r²SCAN gives Ti_Ir at the (110) APB in IrAl (Pm-3m) (with a shift of 1/2[1-11], after sliding sideways from the ideal structure) a local magnetic moment on Ti in the bulk-like region away from the fault of 1.47 μ_B.